With HSE06, we obtain for the H–B complex (H_i–B_C) in 3C-silicon carbide [F-43m] (3C polytype, charge +1, spin 1/2, about C2v symmetry, nucleus: Si with 3 C at 1.87 to 1.88 Å and 1 B at 2.01 Å, 2.01 Å from the atom with the most spin, mean of 2 alike) (remark: probably depends on the cell's size) a net spin on the atom (in its Voronoi cell) of 0.051 electrons, a net p spin on the atom (in its PAW sphere) of 0.029 electrons and a net d spin on the atom (in its PAW sphere) of 0.011 electrons. Calculations on the Li–Ca complex (Li_i–Ca_Hf) in monoclinic hafnia (charge 0, spin 1/2, about C1 symmetry, nucleus: Hf with 7 O at 2.05 to 2.20 Å, 3.52 Å from the atom with the most spin) with PBEsol on HSE06 geometries (remark: this charge is never the stable one) yield a net spin on the atom (in its Voronoi cell) of -0.003 electrons. Calculations on the vacancy–La complex (V_O–La_Hf) in HZO (HfZrO4) [Pc] (polar orthorhombic phase, Hf and Zr in alternate (001) planes, charge -2, spin 1/2, on the O site with 2 Hf and 1 Zr at a mean 2.11 Å, about C1 symmetry, nucleus: Zr with 7 O at 2.04 to 2.33 Å, 6.19 Å from the atom with the most spin) with PBEsol on HSE06 geometries yield a net spin on the atom (in its Voronoi cell) of 0.080 electrons. With r²SCAN on HSE06 geometries, we obtain for the Na–Au complex (Na_i–Au_Si) in silicon (Si) (charge +1, spin 1/2, about Cs symmetry, nucleus: Au with 4 Si at 2.42 to 2.49 Å and 1 Na at 2.68 Å, part of the defect, 2.42 Å from the atom with the most spin) (remark: the ground state is unsure) a net spin on the atom (in its Voronoi cell) of 0.147 electrons. With r²SCAN on HSE06 geometries, we obtain for Ag on Zn's site next to Na on Zn's site in wurtzite ZnO [P63mc] (charge 0, spin 1, about Cs symmetry, nucleus: Ag with 4 O at 2.06 to 2.13 Å, part of the defect and with the most spin) a net spin on the atom (in its Voronoi cell) of 0.538 electrons. Calculations on N on O's site next to Nb on Zr's site in monoclinic ZrO2 [P21/c] (charge +1, spin 1/2, on the O site with 3 Zr at a mean 2.09 Å, about C1 symmetry, nucleus: Zr with 6 O at 2.03 to 2.27 Å and 1 N at 2.25 Å, 2.25 Å from the atom with the most spin) with r²SCAN on HSE06 geometries (remark: this charge is never the stable one) yield a net spin on the atom (in its Voronoi cell) of -0.009 electrons. With HSE06, we obtain for a vacancy of Ga next to interstitial H in zinc-blende GaP [F-43m] (charge 0, spin 1, about C3v symmetry, nucleus: P with 4 Ga at 2.36 to 2.38 Å, 3.91 Å from the atom with the most spin, mean of 6 alike) a net spin on the atom (in its Voronoi cell) of 0.041 electrons, a net s spin on the atom (in its PAW sphere) of 0.002 electrons and a net p spin on the atom (in its PAW sphere) of 0.026 electrons. With DD-PBE0 on HSE06 geometries, we obtain for interstitial Fe in zinc-blende GaAs [F-43m] (charge +2, spin 2, about C3v symmetry, nucleus: Ga with 4 As at 2.44 to 2.51 Å, 5.12 Å from the atom with the most spin) a net spin on the atom (in its Voronoi cell) of -0.005 electrons.